DFT results

When the product complex of the gas-phase ligand exchange TaCl5 + Al(N(CH3)2)3 → Ta(N(CH3)2)Cl4 + Al(N(CH3)2)2Cl (singlet) is calculated with ωB97X-D3(BJ), the d(Ta–Cl) for the bond broken by the reaction is 4.48 Å, the Mayer bond order for the tantalum–chlorine bond that undergoes cleavage in the reaction is 0.00, the d(Al–N) for the bond broken by the reaction is 1.95 Å, the Mayer bond order for the aluminum–nitrogen bond that undergoes cleavage in the reaction is 0.62, the Ta-N internuclear distance for the bond formed in going from reactants to products is 2.22 Å and the tantalum-nitrogen bond order from Mayer analysis for the bond that the reaction forms is 0.66.